| Crystal | Space group | Case | Theory | Remark | Surface energy [J/m2] |
|---|---|---|---|---|---|
| CaLa4N4 | I4/m | (001)-oriented surface, 5.3 Å film | HSE06 | doubtful: it includes the strain energy of another functional's geometry | 0.3 |
| PdAg2 | I4/mmm | (001)-oriented surface, 11.8 Å film | LDA | - | 1.4 |
| MoIr2Al | P4/mmm | (110) surface, 4.0 Å film | WC | doubtful: it includes the strain energy of another functional's geometry | 2.9 |
| MgNiSn2 | Cmmm | (100)-oriented surface, 11.5 Å film | LDA | doubtful: it includes the strain energy of another functional's geometry | 0.9 |
| Mg2Pd3As2 | C2/m | (010) surface, 9.2 Å film | r2SCAN | - | 1.1 |
| ScHfRuCo | F-43m | (110)-oriented surface, 6.7 Å film | MACE-MPA-0 (machine-learned potential) | - | 1.9 |
| Au2ZnAt4 | I-42m | (101)-oriented surface, 11.4 Å film | r2SCAN | doubtful: it includes the strain energy of another functional's geometry | 0.1 |
| Cu2GeS3 | Imm2 | (100)-oriented surface, 3.7 Å film | r2SCAN | - | 0.4 |
| Au4Ag3Al | P4/mmm | (110)-oriented surface, 10.5 Å film | PET-OMat-S (machine-learned potential) | - | 0.8 |
| PdNi3 | R-3m | (10-10) surface, 5.9 Å film | r2SCAN | - | 2.0 |
| Ba2NiP | R3m | (11-20) surface, 8.2 Å film | rev-vdW-DF2 | doubtful: it includes the strain energy of another functional's geometry | 0.6 |
| Zr4Sn2CN | P-3m1 | (11-20)-oriented surface, 5.0 Å film | r2SCAN | - | 1.7 |
| TiCo2Al | Imm2 | (100)-oriented surface, 4.6 Å film | PBEsol+SOC | - | 2.7 |
| CdC4N2H4Cl2 | C2/m | (100) surface, 11.5 Å film | PET-OMat-S (machine-learned potential) | - | 0.1 |
| AlB2-type BaGa2 | P6/mmm | (11-20)-oriented surface, 17.5 Å film | PET-OMAD-S (machine-learned potential) | - | 0.7 |
| Sc5GeSe5 | C2/m | (100)-oriented surface, 11.4 Å film | HSE03 | doubtful: it includes the strain energy of another functional's geometry | 1.3 |
| Li2BaSiTe4 | I-42m | (100)-oriented surface, 15.0 Å film | SOGGA | doubtful: it includes the strain energy of another functional's geometry | 0.3 |
| V3Al | Cmmm | (010)-oriented surface, 4.2 Å film | PBEsol | - | 2.2 |
| VCu2 | I4/mmm | (100)-oriented surface, 8.8 Å film | PBEsol | - | 2.4 |
| α-cristobalite GeO2 | - | (100)-oriented surface, 10.0 Å film | PBEsol | - | 0.5 |
| TiAu2Cu | P4/mmm | (110)-oriented surface, 4.2 Å film | BEEF-vdW | doubtful: it includes the strain energy of another functional's geometry | 1.1 |
| Mg4Rh3Cu | I4/mmm | (100)-oriented surface, 8.7 Å film | r2SCAN | - | 1.5 |
| D022 NbAl3 | - | (100)-oriented surface, 7.6 Å film | TM | doubtful: it includes the strain energy of another functional's geometry | 2.4 |
| Al5P2Sb3 | Imm2 | (100)-oriented surface, 8.3 Å film | r2SCAN+SOC | doubtful: it includes the strain energy of another functional's geometry | 0.7 |
| Zr6VGa2 | P-62m | (10-10)-oriented surface, 6.5 Å film | PBEsol | - | 1.9 |
| Au5BiS4 | P-1 | (100)-oriented surface, 12.1 Å film | PET-MAD-S 1.6 (machine-learned potential) | - | 0.3 |
| ZrTiSi | P4/nmm | (100) surface, 9.4 Å film | PBEsol | - | 2.4 |
| LaTi2Ga4 | I4/mmm | (100)-oriented surface, 13.7 Å film | r2SCAN+SOC | doubtful: it includes the strain energy of another functional's geometry | 1.4 |
| FeGaGe | Fddd | (010) surface, 6.4 Å film | PBEsol | - | 1.5 |
| Mg2PtAg3O6 | C2/m | (100) surface, 7.6 Å film | r2SCAN | - | 1.0 |
| Y2ScN3 | Immm | (010) surface, 7.1 Å film | MS-PBEl | doubtful: it includes the strain energy of another functional's geometry | 1.0 |
| La8Zn | I4/mmm | (110) surface, 22.6 Å film | r2SCAN+SOC | doubtful: it includes the strain energy of another functional's geometry | 0.7 |